Computed values

Within DFT-PBEsol, K2GaBSe4 (Ama2, orthorhombic) is found to have a formation energy per atom of -0.68 eV per atom. Mo3NbCN3 (Amm2) was studied in LAK (remark: doubtful: it includes the strain energy of another functional's geometry), where its formation energy per atom equals -0.36 eV per atom. Within DFT (LDA), Sc2GeTe4 (C2/m, monoclinic) (remark: doubtful: it includes the strain energy of another functional's geometry) is found to have a formation energy per atom of -0.86 eV per atom. Within PBEsol+D3, K2Ge2Se5 (P2_1/c, monoclinic) (remark: doubtful: it includes the strain energy of another functional's geometry) is found to have a formation energy per atom of -0.66 eV per atom.